Computed values

DFT-LDA predicts that the (11-20) facet of NiPt [R-3m, rhombohedral] (5.3-Å-thick slab) has an electron work function of 5.41 eV.